First-principles data

r2SCAN gives Zr on Ge's site in zinc-blende GeSi in F-43m (ordered model, neutral, Zr relaxed off the site) a distance from Zr to Si (the 3 nearest Si among the neighbors of Zr and of its starting site) of 2.55 Å, a stretching force constant between Zr and Si (the 3 nearest Si among the neighbors of Zr and of its starting site) of 9.6 eV/Å², a distance from Zr to Si (the 4th nearest Si among the neighbors of Zr and of its starting site) of 2.86 Å and a stretching force constant between Zr and Si (the 4th nearest Si among the neighbors of Zr and of its starting site) of 3.5 eV/Å².

PBEsol gives a Zr atom occupying a C lattice site in 4H-SiC (4H polytype, C k site, charge state +1, 1 unpaired electron, Zr relaxed off-site) (remark: from a small supercell, whose images affect the defect strongly) a distance from Zr to Si (the 4th nearest Si among the neighbors of Zr and of its starting site) of 2.66 Å and a stretching force constant between Zr and Si (the 4th nearest Si among the neighbors of Zr and of its starting site) of 6.1 eV/Å².